Calculated properties

formula, system, theory, remark, result
MoF6 on an initially clean (10-10) surface of GaN, "coverage 1.01 × 10¹⁴ cm⁻², molecular state", r²SCAN+rVV10, not checked against measurements, ΔE_ads (negative means binding) -2.93 eV
"hydroxylated anatase TiO2(001), with 4.7 terminal OH per nm²", "O atom (bonded to H and O, and to Ti of the surface) of intact adsorbed H2O2, coverage 0.78 per nm²", r²SCAN on r²SCAN+rVV10 geometries, "the real surface's full reconstruction is left out; less sure, as electrons probably drifted into a level that the hole pulls down", q_Bader(O) with the core hole (hole charge included) -0.43 e; Bader electrons gained by the adsorbate upon core-hole creation (overestimates the charge transfer) 0.25
N2O adsorbed on Ru(0001) precovered with 3.1 Me-amd per nm², "1.59 nm² cell, Me-amd: N,N'-dimethylacetamidinate", rev-vdW-DF2, -, shortest adsorbate-to-substrate N–Ru bond distance 2.00 Å; shortest adsorbate-to-substrate O–Ru bond distance 2.10 Å; length of the N–N bond in the adsorbed state 1.34 Å; nitrogen–oxygen bond length in the adsorbate 1.41 Å
amorphous indium gallium zinc oxide with an atomic ratio of In:Ga:Zn = 4:1:1, "O atom (of a hydroxyl; neighbours Zn at 2.06 Å (which has 4 O), Zn at 2.18 Å (4 O), In at 2.35 Å (6 O); H at 0.969 Å; 0.97 Å from the defect) at an O vacancy holding two H (charge +2; as one H on metal and a hydroxyl; the missing O was bonded to 3 In and 1 Zn; nearest metals In at 2.1 Å, In at 2.3 Å, Zn at 2.3 Å, In at 2.6 Å and Ga at 3.3 Å)", LAK ΔSCF on r²SCAN geometries, "a learned potential made the glass; without the cell's charged background, about 0.2 eV higher per unit of positive charge", O 1s core-level shift (CLS) from the mean O binding energy in the pristine film 2.11 eV
clean C54-TiSi2(001), "surface Si atom (bonded to 2 Si and 3 Ti, and to S of the adsorbate; 0.1 Å below the adsorbate-free surface's top heavy atom) beside reacted SOCl2 (split into S (on Si and Ti), O (on Si and Ti) and 2 × Cl (on Ti)), coverage 0.64 × 10¹⁴ cm⁻²", RPBE ΔSCF on r²SCAN+rVV10 geometries, "its lab check passed, but had no case like this; the thin slab distorts; the surface is metastable, as it has a lower form; other products may be lower", "Si 2p3/2 core-level binding energy (CLBE, Fermi-level reference, aligned to one measured peak) 99.71 eV; ΔEB(Si 2p3/2) relative to the substrate line 0.64 eV"
Ti(CH3)Cl3 adsorbate on Al-terminated Al3Ti(110) bearing 10.7 C atoms nm⁻², simulation cell of 1.4 nm² in the surface plane, rev-vdW-DF2, the surface itself rearranges; the layer rearranges into a lower form than its reference; an adsorbed state may be short-lived; it may split as it lands; may include a further rebuilding of the surface, adsorption-induced work function change 0.00 eV; highest-frequency harmonic mode of the adsorbate 2994 cm-1
interstitial H near the interface of HfO2 on Si(001), "7.9 Å into the Si from interface 2, the lower (001) face of Si against HfO2, bonded to 2 Si at charge +1, bonded to 1 Si at charge -1", TASK, one site in one model; a metastable level in HSE06; its depth differs with its charge; the same calculation in HSE06 missed its lab check, thermodynamic transition level ε(0/-1) relative to the Si valence band maximum 0.65 eV
Re(0001) (clean surface), "ordered monolayer of the thiol C4H10S (R-SH → RS* + ½ H2, R = butyl)", BEEF-vdW on rev-vdW-DF2 geometries, "not checked against measurements; a small difference, which magnifies errors", reaction energy per additional molecule as coverage goes from 3.81 to 4.36 nm⁻² (negative if favourable) -1.6 eV; reaction energy per additional molecule as coverage goes from 4.36 to 5.08 nm⁻² (negative if favourable) -1.8 eV
argutite (GeO2), Au(i) defect, G0W0 from r²SCAN + r²SCAN relaxation energies, "a lower state may be missing; spin-orbit coupling matters here, and is left out; less sure for a partly filled d or f shell; a charge may not be stable; an unsure finite-size correction; the host's gap may be too narrow; not converged with the cell's size; not checked against measurements", trap level Et − Ev (5+/4+) 0.12 eV
single manganese adatom on bare WC(0001) ending in W, -, r²SCAN+rVV10, this method missed its lab check on barriers; functionals disagree on its spin, hopping diffusion barrier E_hop along the lowest-barrier direction 0.109 eV
one Sc atom on substrate-free monolayer 1H-WSe2 with a W-centred vacancy including three of its first-shell Se atoms (cut from the top face), -, rev-vdW-DF2 on r²SCAN+rVV10 geometries, not checked against measurements; leaving the opening costs more, "energy barrier for penetration through the sheet from above, measured from the landing site 0.48 eV; out-of-plane diffusion barrier across the sheet from the bottom side, from the landing site 0.11 eV"
OH-terminated α-cristobalite SiO2(101) with 4.9 single Si-OH groups per nm², "band of the C-C stretch of CH bonded to two C and Hf (mixed with the rock of CH3 bonded to N; the lower in wavenumber of 2 such; one mode per cell) at the reacting site before the step O-Hf(C5H5)(NMe2)2* → O-HfH(C5H5)(NMe2)* + MeN=CH2 (earlier: HfCp(NMe2)3 binds at O-H and loses NMe2 as HNMe2), lateral cell size 1.6 nm²", rev-vdW-DF2, such values missed their lab check in r2SCAN+rVV10, ν̃_harm 1124 cm-1